DFT results

AgBiO2 (P2_1/m), scheme: MBD-FI, parts: layers by HSE06+TS (on r2SCAN+D4's structures) → exfoliation energy in HSE06+TS 28.4 meV/Å²